La2GeBr2 (R-3m), sheet, 1 layer by BLYP+D3 -> IP 4.41 eV
(001) monoclinic MoCrSi2 surface (No. 4), d_slab = 9.4 Å by GGA-PBEsol -> work function Φ 4.22 eV